First-principles data

r2SCAN meta-GGA gives the CrRh5(010) surface (Cmmm, #65) (16.8 Å film) a γ_surf of 2.46 J m-2.
GGA-PBEsol gives the RhCo(001) surface (P2/m, #10) (6.3 Å film) a γ_surf of 2.29 J m-2.
r2SCAN meta-GGA gives the NaCNS(010) surface (Pnma, #62) (10.0 Å film) a γ_surf of 0.19 J m-2.
GGA-PBEsol predicts that the Ti3Ga2N(001) surface (P4132, #213) (10.2 Å film) has a γ_surf of 2.31 J m-2.
GGA-PBEsol gives the RbAgS3(001) surface (C2/c, #15) (3.5 Å film) a γ_surf of 0.15 J m-2.
GGA-PBEsol predicts that the Sc5MnCu4(110) surface (P4/mmm, #123) (9.0 Å film) has a γ_surf of 1.37 J m-2.
DFT-LDA gives the CsPdBr3(110) surface (C2/c, #15) (12.7 Å film) (remark: doubtful: it includes the strain energy of another functional's geometry) a γ_surf of 0.19 J m-2.
PET-MAD-S 1.6 (machine-learned potential) predicts that the Ti4WRu3(110) surface (P4/mmm, #123) (8.6 Å film) has a γ_surf of 2.84 J m-2.
HSE06 hybrid DFT predicts that the Mg7In2(10-10) surface (P-31m, #162) (9.5 Å film) (remark: doubtful: it includes the strain energy of another functional's geometry) has a γ_surf of 0.65 J m-2.
r2SCAN meta-GGA predicts that the (100) surface of RuCo4Ni2 (I4mm) (6.3 Å film) (remark: doubtful: the cells may differ in a second way, such as a distortion that only some of them made, so their differences needn't come from the stated change) has a γ_surf of 2.51 J m-2.
r2SCAN meta-GGA predicts that the AuAlS2(110) surface (P2/c, #13) (6.3 Å film) has a γ_surf of 0.41 J m-2.
r2SCAN meta-GGA predicts that the Mn2Fe2Co3(100) surface (Imm2, #44) (6.1 Å film) (remark: doubtful: it includes the strain energy of another functional's geometry) has a γ_surf of 2.00 J m-2.
GGA-PBEsol gives the V4AgTe8(001) surface (F-43m, #216) (16.3 Å film) a γ_surf of 0.38 J m-2.
r2SCAN meta-GGA predicts that the ScNbGe(001) surface (P4/nmm, #129) (14.8 Å film) has a γ_surf of 1.11 J m-2.
r2SCAN meta-GGA predicts that the Sr2N2F(010) surface (C2/c, #15) (6.3 Å film) has a γ_surf of 0.79 J m-2.
SOGGA predicts that the (001) surface of Zr8CN2 (C2/m) (9.7 Å film) (remark: doubtful: it includes the strain energy of another functional's geometry) has a γ_surf of 1.73 J m-2.